Q: What does r²SCAN+rVV10 give for a free-standing (011) film of 8 cation layers cut from monoclinic (P21/c) ZrO2 (with 3 NH3 taken up on each face per 38 Å² cell) (remark: not checked against measurements)?
A: The in-plane surface stress τ in the direction of the 5.13 Å cell vector (positive in tension) is -0.94 N/m, the transverse surface stress (90° to the 5.13 Å cell axis, tensile > 0) is 0.49 N/m and the shear surface stress along the 5.13 Å cell edge (absolute value) is 0.24 N/m.